DFT results

At the r²SCAN+rVV10//rev-vdW-DF2 level, Al(CH3)-covered Mo(111) (1.2 nm² cell) (remark: not checked against measurements) shows a mean reaction energy per adsorbate for forming the adlayer from Al(s), CH4(g) and H2(g), at 0.8 nm⁻² of -1.33 eV, a mean reaction energy per adsorbate for forming the adlayer from Al(s), CH4(g) and H2(g), at 2.5 nm⁻² of -1.41 eV, a mean reaction energy per adsorbate for forming the adlayer from Al(s), CH4(g) and H2(g), at 4.2 nm⁻² of -1.36 eV, a mean reaction energy per adsorbate for forming the adlayer from Al(s), CH4(g) and H2(g), at 5.8 nm⁻² of -1.22 eV, a mean reaction energy per adsorbate for forming the adlayer from Al(s), CH4(g) and H2(g), at 6.7 nm⁻² of -1.20 eV and a mean reaction energy per adsorbate for forming the adlayer from Al(s), CH4(g) and H2(g), at 8.3 nm⁻² of -1.00 eV.
At the r²SCAN+rVV10//rev-vdW-DF2 level, the OH adlayer on the Si-terminated C54 TiSi2(111) surface (1.36 nm² cell) (remark: not checked against measurements; the surface itself rearranges) shows a mean energy of formation per adsorbate from H2O(g) and H2(g) at 6.6 per nm² of -1.18 eV.
According to optB88-vdW//rev-vdW-DF2, the N(CH3)2* adlayer on β-Mo2N(001) (Mo/N termination) (1.08 nm² cell) (remark: not checked against measurements) has a coverage-dependent average formation energy per adsorbate, θ = 6.5 nm⁻², relative to CH4, NH3 and H2 in the gas phase of 1.41 eV.
According to r²SCAN+rVV10//rev-vdW-DF2, an adlayer of N(CH3)2 on Si-terminated PtSi(011) (axes b < a < c) (1.58 nm² cell) (remark: not checked against measurements) has a coverage-dependent average formation energy per adsorbate, θ = 5.1 nm⁻², relative to CH4, NH3 and H2 in the gas phase of 0.62 eV.
According to r²SCAN+rVV10//rev-vdW-DF2, Cl adatoms on the Si-terminated (011) surface of IrSi (axes b < a < c) (1.57 nm² cell) (remark: not checked against measurements; the surface itself rearranges; may be far too high, as forms that rebuild the surface were set aside) has an average formation energy per adsorbate at a coverage of 12.7 nm⁻², relative to gas-phase Cl2 of -1.39 eV and an average formation energy per adsorbate at a coverage of 13.3 nm⁻², relative to gas-phase Cl2 of -1.29 eV.
According to RPBE//rev-vdW-DF2, an adlayer of BH on Rh(211) (1.07 nm² cell) has a mean energy of formation per adsorbate from BH3(g) and H2(g) at 20.6 per nm² of -1.30 eV and a mean energy of formation per adsorbate from BH3(g) and H2(g) at 22.5 per nm² of -1.22 eV.
At the r²SCAN+rVV10//rev-vdW-DF2 level, adsorbed layer of O atoms on Ru(0001) (1.02 nm² cell) shows an average formation energy per adsorbate at a coverage of 13.8 nm⁻², relative to gas-phase O2 of -2.52 eV and an average formation energy per adsorbate at a coverage of 15.7 nm⁻², relative to gas-phase O2 of -2.40 eV.
According to RPBE//rev-vdW-DF2, the CHC* adlayer on hexagonal MoSi2(10-11) (Si termination) (1.07 nm² cell) (remark: not checked against measurements) has a mean energy of formation per adsorbate from CH4(g) and H2(g) at 0.9 per nm² of 3.09 eV, a mean energy of formation per adsorbate from CH4(g) and H2(g) at 1.9 per nm² of 3.21 eV, a mean energy of formation per adsorbate from CH4(g) and H2(g) at 2.8 per nm² of 3.35 eV, a mean energy of formation per adsorbate from CH4(g) and H2(g) at 4.7 per nm² of 3.48 eV and a mean energy of formation per adsorbate from CH4(g) and H2(g) at 6.6 per nm² of 3.66 eV.
According to RPBE//rev-vdW-DF2, an adlayer of atomic Br on Si-terminated TaSi2(10-12) (1.53 nm² cell) (remark: not checked against measurements; the surface itself rearranges; may be far too high, as forms that rebuild the surface were set aside) has an average formation energy per adsorbate at a coverage of 9.8 nm⁻², relative to gas-phase Br2 of -0.90 eV and an average formation energy per adsorbate at a coverage of 10.5 nm⁻², relative to gas-phase Br2 of -0.81 eV.
At the RPBE//rev-vdW-DF2 level, an adlayer of atomic F on Al/Ni-terminated NiAl(110) (0.94 nm² cell) (remark: not checked against measurements; the surface itself rearranges; lies above a mixture of thinner and denser layers in rev-vdW-DF2; may be far too high, as forms that rebuild the surface were set aside) shows an average formation energy per adsorbate at a coverage of 14.9 nm⁻², relative to gas-phase F2 of -3.40 eV.
According to rev-vdW-DF2, NiSi(111) (Ni/Si termination) with an N,N'-dimethylacetamidinate adlayer (1.54 nm² cell, Me-amd: N,N'-dimethylacetamidinate) (remark: not checked against measurements; the surface itself rearranges; a forced packing, past saturation) has a coverage-dependent average formation energy per adsorbate, θ = 5.2 nm⁻², relative to CH4, NH3 and H2 in the gas phase of 4.65 eV.
At the rev-vdW-DF2 level, the CH3CH(CH2)CH3 adlayer on the Al-terminated Al3Ta(110) surface (1.4 nm² cell) (remark: not checked against measurements; at best metastable in rev-vdW-DF2; may be far too high, as forms that rebuild the surface were set aside) shows a mean energy of formation per adsorbate from CH4(g) and H2(g) at 6.5 per nm² of 3.23 eV.